Simulation summary

methylated a-SiO2 (SiOCH model) with 2.8 Si-CH3 and 1.4 OH per nm², reaction O-H* + MoO2Cl2 → O-MoO2Cl* + HCl at a full inhibitor layer of acetylacetone (enol) (bound by Hacac + OH* → C5H7O2* + H2O; 0.7 per nm²), 1.45 nm² supercell, gas pressure 10 Pa by transition-state theory on r2SCAN+rVV10 (remark: not checked against measurements; one patch of a glass that a learned potential made; the slab may have a lower form; with estimated vibrations) → log10 of the net rate per site in s⁻¹, ignoring competing reactions (250 °C) -13.9, log10 of the net rate per site in s⁻¹, ignoring competing reactions (400 °C) -10.9, log10 of the net rate per site in s⁻¹, ignoring competing reactions (550 °C) -8.9